Formula & Symmetry & System & Method & Result \\
\hline
tungsten ditelluride & - & isolated sheet, in-plane εxx = εyy = +1.5% & GGA-PBE & mean electron effective mass 0.29 electron masses \\
Cd3Hg3S5Se & P3m1 & - & PET-OMAD-S (machine-learned potential) & bulk modulus 57 GPa \\